[PBEsol] rhombohedral Rb5AgAs2 in R-3m, no. 166: θD from elastic constants = 131.8 K